Computed values

Formula  Symmetry  Functional  Remark  Largest local moment [Bohr magnetons]  Saturation magnetic polarisation J_s [T]  Absolute spin polarisation at the Fermi level [%]  min(E_non-FM) − E_FM [meV per magnetic atom]
Gd2CoSn4  Pnma  DFT-r2SCAN  the magnetic order is undecided  7.17  0.00  6  -15